Task: estimate the rev-vdW-DF2//r2SCAN+rVV10 result for acetic acid adsorbed on Si(111), with one H on each top Si atom (coverage 0.87 per nm², intact) (remark: not checked against measurements; at best metastable, as a reacted form is lower in r2SCAN+rVV10).
Answer: ΔE_ads (negative means binding) -0.21 eV

Q: What does B2GP-PLYP-D3(BJ)//ωB97X-D3(BJ) give for the gas-phase dissociative ionization e⁻ + AlCl(NEtMe) → Al(NEtMe) + Cl⁺ + 2 e⁻ (remark: not checked against measurements)?
A: The thermochemical onset at 0 K is 16.22 eV.

Task: estimate the HSE result for tetragonal (P42/nmc) HfO2 with N on 3.12% of the anion sites and F on 3.12% of the anion sites (stress-free, Hf32O60N2F2 cell) (remark: not checked against measurements; the tetragonal cell is distorted, and is tetragonal only on average).
Answer: shortest cell edge in the pseudocubic setting 5.071 Å, intermediate pseudocubic lattice parameter 5.100 Å and longest edge of the pseudocubic cell 5.206 Å

Task: estimate the HSE result for the complex formed by an As-for-Si substitution and F in an interstitial position (As_Si–Fᵢ) in alpha-quartz silicon(IV) oxide (P3₂21, No. 154) (charge -1, spin 1/2, about C1 symmetry, nucleus: Si with 4 O at 1.60 to 1.63 Å, 3.07 Å from the atom with the most spin) (remark: this charge is never the stable one; the isotropic part lacks core polarization).
Answer: weakest principal silicon-29 hyperfine coupling -5.79 MHz, ²⁹Si principal hyperfine coupling constant (intermediate in magnitude) -6.08 MHz and ²⁹Si principal hyperfine coupling constant of largest magnitude -11.3 MHz

Task: estimate the r²SCAN result for Cl substituting for Co at the coincidence interface of Si-terminated CoSi2(111) with Si-terminated 3C-SiC(111) (one solute atom per 1.10 nm², matched at 9:13 surface cells, rotated by 13.9°, SiC strained by 1.5% and 1.5%) (remark: this method missed its lab check; an idealized interface, with no sites tried inside the SiC; a lower, rearranged form isn't counted).
Answer: Rice-Wang change in cleavage work per impurity atom (negative when embrittling), impurity left on the CoSi₂ side of the cleaved interface -3.22 eV and solute-induced change in the work of separation per unit area, with the solute left on the CoSi₂ fracture surface -0.47 J m-2

Task: estimate the PBE0-D3(BJ) result for gaseous SiH2(OMe2).
Answer: Si-H bond distance, center to ligand 1.534 Å, Si-O bond distance, center to ligand 1.991 Å, IAO net atomic charge on the central silicon atom 0.08 e and net Bader charge on the Si center 1.40 e

Task: estimate the rev-vdW-DF2 result for HCOO adlayer on the Mo(111) surface (1.2 nm² cell) (remark: the surface itself rearranges; at best metastable in rev-vdW-DF2; a forced packing, past saturation).
Answer: Ē_f per adsorbate (θ = 13.3 nm⁻², zero of energy: H₂O(g), CH₄(g), H₂(g)) 1.46 eV

Q: What does DD-PBE0 on HSE06 geometries give for N on Si's site in beta-Si3N4 (P63/m) (charge -2, spin 1/2, about C1 symmetry, nucleus: Si with 4 N at 1.73 to 1.78 Å, 2.76 Å from the atom with the most spin)?
A: The atomic spin population (Voronoi partitioning) is 0.017 electrons.

Task: estimate the scalar-relativistic r2SCAN result for the N + Rb system (two neutral atoms in free space) (lowest electronic state found).
Answer: E(HOMO) at a distance of 0.15 Å -4.11 eV, E(HOMO) at a distance of 0.2 Å -4.06 eV, E(HOMO) at a distance of 0.25 Å -3.89 eV, E(HOMO) at a distance of 0.3 Å -4.68 eV, E(HOMO) at a distance of 0.35 Å -4.40 eV and E(HOMO) at a distance of 0.4 Å -4.09 eV

Q: What does PBE0-D3(BJ) give for gaseous Sn(dmamp)2 (dmamp: 1-dimethylamino-2-methyl-2-propoxo)?
A: The shortest Sn-O bond in the coordination sphere of the central atom is 2.042 Å, the upper end of the range of central Sn to ligand O distances is 2.060 Å, the shortest Sn-N bond in the coordination sphere of the central atom is 2.457 Å, the upper end of the range of central Sn to ligand N distances is 2.575 Å, the IAO net atomic charge on the central tin atom is 0.78 e and the net Bader charge on the Sn center is 1.29 e.

Q: What does r2SCAN+rVV10 give for polar Pca2₁ HfO₂ with cation-site V and anion-site N fractions of 12.5% and 6.25% respectively (stress-free, one quasi-random Hf28V4O60N4 cell, uniform polarization reversal through the tetragonal structure) (remark: not checked against measurements; the tetragonal structure is distorted)?
A: The energy barrier to polarisation reversal, ΔEb is 83.4 meV per formula unit, the end-point energy difference of the switching path (final minus initial) at fixed dopant arrangement is 35.0 meV per formula unit and the spontaneous polarisation along c, taken as half the switched charge is 39.2 μC/cm2.

Q: What does rev-vdW-DF2 give for an ordered monolayer of the phosphonic acid C11H26NO3P (R-PO(OH)2 → RPO3H* + H*, R = 11-aminoundecyl, H* on a surface anion) on clean (111) facet of Cu₂O (3.23 molecules per nm², 1 per cell) (remark: this kind of calculation missed its lab check; such tilts were far too large; a non-stoichiometric surface may be more stable; includes a rearrangement of the surface)?
A: The inclination of the molecular tails to the surface normal is 52 deg.

Q: What does harmonic transition-state theory on rev-vdW-DF2 give for the reaction Ru(cyclo[C(CHCH3)CHCHCHCH])(EtCp)* → Ru(EtCp)* + cyclo[C(CHCH3)CHCHCHCH]* on Al-terminated RuAl(100) (remark: this method missed its lab check on barriers)?
A: The log10 of the site-normalized backward rate constant in s⁻¹ at unit coverages, 300 °C is 1.0.

Task: estimate the r2SCAN+rVV10 result for the reaction Ru(tmm)(CO)3 → Ru(tmm)(CO)2* + CO (Ru(tmm)(CO)3 = tricarbonyl(trimethylenemethane)ruthenium) at a full inhibitor layer of trimethoxy(propyl)silane (bound by Si(nPr)(OMe)3 + H* → SiC5H13O2* + CH4O; 2.0 per nm²), less one molecule per cell, on a-WO₃ with 4.1 OH/nm² (W native oxide model) (1.46 nm² cell) (remark: not checked against measurements; a structure isn't fully relaxed; one patch of a glass that a learned potential made).
Answer: reaction energy before product desorption, relative to the separated reactants 0.95 eV

Q: What does r2SCAN-D4//ωB97X-D3(BJ) give for gaseous RhH(OAc)2 (name: bis(acetato)hydridorhodium) (remark: not checked against measurements)?
A: The ionization energy without geometry relaxation is 8.66 eV, the adiabatic ionisation potential (AIP) is 8.44 eV, the vertical electron affinity EA_v is 0.17 eV, the electron affinity (adiabatic) is 1.41 eV and the anion vertical electron detachment energy (VEDE) is 3.12 eV.

Q: What does LC-ωPBE-D3(BJ)/SMD//B3LYP-D4 give for the aqueous-phase hydrolysis of the Sc-N linkage by H₃O⁺ in the Sc(OH)₂(H₂O)-NHSc(OH)₂(H₂O) cluster representing ScN (3 further explicit waters, etchant at 1 mol/L, hydrolysis) (remark: this method missed its lab check; the metal has fewer neighbors than in many solids, so may react far more easily than its film; the metal may hold too few waters; ωB97M-V's barriers on metals are below measured ones; forms with a further bridge, which can be much lower, were left out)?
A: The overall free-energy barrier ΔG‡ (25 °C, largest climb from the reactants or any earlier minimum) is 60.0 kJ/mol and the log10 of the reaction rate per bond in 1/s from the Eyring equation at 25 °C with 1 M etchant is 2.3.

Task: estimate the r2SCAN+rVV10 result for one H2O molecule in a-Al₂SiO₅ (at one cell's bottleneck, in a ring of 4 Al, 2 Si and 6 O atoms, centred 1.54 Å from the nearest atom of the undisturbed glass, closest contact H to O 1.48 Å) (remark: not checked against measurements; a learned potential made the glass; bonds of the glass change; for the intact gas, which may also react with the glass; a lower path may be missing).
Answer: overall permeation barrier along the optimal minimum-energy path (MEP) through the glass, referenced to the isolated gas species 0.46 eV, migration energy Em (deepest site to the peak of the lowest-barrier path across the glass) 1.96 eV and zero-point energy correction to the permeation barrier 0.14 eV

Task: estimate the r2SCAN+rVV10 result for wurtzite ZnO(101̄0) with 4.5 H/nm² adsorbed on the bare surface (1.34 nm² cell).
Answer: ⟨q_Bader⟩, added H, CN_O = 1 0.59 e and ⟨d(H–O)⟩ for added H bonded to 1 O 0.969 Å

Q: What does PBEsol ΔSCF on r2SCAN+rVV10 geometries give for a surface W atom (bonded to H and 10 W; level with the adsorbate-free surface's top heavy atom; one of 3 alike) beside adsorbed atomic H on clean W(110) surface (coverage 0.88 per nm²) (remark: its lab check passed, but had no case like this)?
A: The W 4f7/2 core-level binding energy (CLBE, Fermi-level reference, aligned to one measured peak) is 31.24 eV and the W 4f7/2 relative binding energy (substrate line set to zero) is -0.15 eV.

Q: What does transition-state theory on ωB97M-V//r2SCAN+rVV10 give for tetrakis(dimethylamido)hafnium adsorbed on a full inhibitor layer of ethanethiol (bound by EtSH + OH* → C2H5S* + H2O; 3.3 per nm²), less one molecule per cell, on a-HfO₂ slab with 6.7 surface OH per nm² (1.19 nm² cell) (remark: not checked against measurements; one patch of a glass that a learned potential made; with estimated vibrations)?
A: The molecular desorption activation energy from the local Arrhenius slope at 250 °C is 1.23 eV, the log10[k_des,mol (s⁻¹)] at 150 °C is 4.4, the log10[k_des,mol (s⁻¹)] at 250 °C is 7.3 and the log10[k_des,mol (s⁻¹)] at 350 °C is 9.1.

Q: What does ωB97M-V/SMD//B3LYP-D4 give for aqueous Si–O cleavage in a borosilicate glass model (cluster SiF₃-OB(OH)₃⁻, etchant H₃PO₄) (3 further explicit waters, etchant at 1 mol/L, associative path) (remark: this method missed its lab check; in ωB97M-V/SMD it lies below a neighboring minimum, so is no barrier from that side)?
A: The free energy of TS4 (2 hydrogen transfers) relative to the isolated reactants at 25 °C is 5.0 kJ/mol.

Q: What does LC-ωPBE-D3(BJ)/SMD//B3LYP-D4 give for the aqueous cleavage of the Al-F bond of [AlF(H2O)4-F]⁺ by F⁻ (3 further explicit waters, etchant at 1 mol/L, a path on which the metal first binds the new group) (remark: this method missed its lab check)?
A: The ΔG of the reactant complex vs. separated reactants (25 °C) is -8.9 kJ/mol, the Gibbs free energy of the first transition state (Al-F bond formation) relative to the separated reactants at 25 °C is 30.3 kJ/mol, the ΔG(INT) relative to isolated reactants (bond unbroken, new metal-bound group other than H₂O, T = 25 °C) is -30.0 kJ/mol, the Gibbs free energy change ΔG on going from the separated reactants to the second TS (Al–F scission) at 25 °C is 30.9 kJ/mol and the ΔG of the product complex vs. separated reactants (25 °C) is -11.5 kJ/mol.

Task: estimate the LAK on r2SCAN geometries result for a Zn atom (neighbours O at 1.88, 1.90, 2.05 and 2.23 Å; nearest metal Zn at 3.01 Å; 3.4 Å from the defect) at an O vacancy holding one H (charge 0; as H on metal; the missing O was bonded to 2 Ga and 1 Zn; nearest metals Zn at 1.8 Å, Ga at 1.9 Å, Zn at 2.5 Å, Ga at 2.8 Å and Ga at 3.3 Å) in non-crystalline Ga-Zn oxide of metal composition Ga:Zn = 1:1 (remark: not checked against measurements; a learned potential made the glass; the isotropic part lacks core polarization; this form is never the stable one in HSE06).
Answer: isotropic value of the ⁶⁷Zn hyperfine A tensor 8.9 MHz, ⁶⁷Zn HFC tensor principal value of least magnitude 8.1 MHz, intermediate-magnitude ⁶⁷Zn A-tensor principal component 8.6 MHz and principal value of A(⁶⁷Zn) with the largest magnitude 10.0 MHz

Task: estimate the rev-vdW-DF2 result for the reaction NbI₅(gas) + 9/2 SiH₃CH₃(gas) ⟶ NbSi₂(solid) + 5/2 SiI₂(gas) + 27/4 H₂(gas) + 9/2 CH₃(gas) (remark: this method missed its lab check, putting depositions too far uphill).
Answer: electronic energy change of the reaction, ΔE 11.01 eV, free energy of reaction, ΔGr, at 200 °C and a partial pressure of 1 bar for each gas 5.00 eV, free energy of reaction, ΔGr, at 300 °C and a partial pressure of 1 bar for each gas 3.93 eV and free energy of reaction, ΔGr, at 400 °C and a partial pressure of 1 bar for each gas 2.84 eV

Q: What does r2SCAN+rVV10 give for Ti-doped monoclinic HfO₂ (P21/c) with 3.12% of cation sites substituted (stress-free, one quasi-random Hf31TiO64 cell)?
A: The mean strain-clamped static permittivity, electronic plus ionic is 17.9, the minimum principal value of the static relative permittivity tensor at fixed strain is 14.5, the intermediate principal low-frequency dielectric constant at constant strain, ionic plus electronic is 18.7 and the largest principal static relative permittivity ε^S is 20.6.

Q: What does LC-ωPBE-D3(BJ)/SMD//B3LYP-D4 give for Si–Cl cleavage through HF-assisted water attack on SiH₃-Cl in aqueous solution (3 further explicit waters, etchant at 1 mol/L, associative path) (remark: this method missed its lab check)?
A: The ΔG of the reactant complex vs. separated reactants (25 °C) is 24.9 kJ/mol, the ΔGIM relative to the sum of the isolated reactants (adduct intermediate, T = 25 °C) is 25.5 kJ/mol, the Gibbs free energy ΔG at 25 °C of the second transition state, involving cleavage of the Si–Cl bond and 4 hydrogen transfers, referenced to infinitely separated reactants is 32.1 kJ/mol and the ΔG of the product complex vs. separated reactants (25 °C) is 9.0 kJ/mol.

Q: What does rev-vdW-DF2 with HSE06 band edges give for interstitial P in ZnTe (F-43m) (with the pure elements as reservoirs) (remark: a lower state may be missing; not checked against measurements)?
A: The defect formation energy with EF halfway between the VBM and CBM is 2.71 eV and the energetically most favorable charge state, Fermi level halfway between VBM and CBM is -1 e.

Q: What does r2SCAN with HSE06 band edges give for a S-for-Si substitution (S_Si) in beta-moly disilicide (in the growth that favours it most, with chemical potentials relative to the elements of -1.29 eV for S and -0.49 eV for Si) (remark: an unsure finite-size correction; not checked against measurements)?
A: The defect formation energy of the +2 charge state for EF at the valence band edge is 3.08 eV, the defect formation energy of the +1 charge state for EF at the valence band edge is 3.31 eV, the defect formation energy of the 0 charge state for EF at the valence band edge is 3.54 eV, the defect formation energy of the -2 charge state for EF at the valence band edge is 4.52 eV and the defect formation energy with EF halfway between the VBM and CBM is 3.54 eV.

Q: What does B2GP-PLYP-D3(BJ)//ωB97X-D3(BJ) give for the gas-phase dissociative ionization e⁻ + SnH2Me → SnHMe + H⁺ + 2 e⁻ (remark: not checked against measurements)?
A: The thermochemical onset at 0 K is 15.48 eV.

Task: estimate the DFT-LDA result for rock salt-type AlN:Zn,W (25% Zn, 8.33% W, relative to all cations) (stress-free, one quasi-random Al32Zn12W4N48 cell) (remark: the same calculation in r2SCAN+rVV10 missed its lab check).
Answer: ΔE relative to wurtzite 216.9 meV per formula unit

Q: What does PBE0-D3(BJ) give for gaseous [BH2(SMe)]2?
A: The B-H bond distance, center to ligand is 1.200 Å, the shortest B-S bond in the coordination sphere of the central atom is 1.943 Å, the upper end of the range of central B to ligand S distances is 1.958 Å, the IAO net atomic charge on the central boron atom is -0.40 e, the net Bader charge on the B center is 1.73 e and the through-space distance between the two central atoms is 2.563 Å.

Q: What does ωB97M-V//r2SCAN+rVV10 give for the reaction Al* + 3 F* + 2 PMe3(g) → Al vacancy + AlF3(PMe3)2(g) at a top Al atom (originally bonded to 3 F and 3 O) on fluorinated α-Al2O3(0001), with 10.2 F per nm² (in a rebuilt form of the surface, 1.37 nm² cell) (remark: not checked against measurements; the starting site has a lower form; the surface has many rebuilt forms, and lower ones may exist)?
A: The overall reaction energy, normalised to the number of atoms removed is 2.46 eV.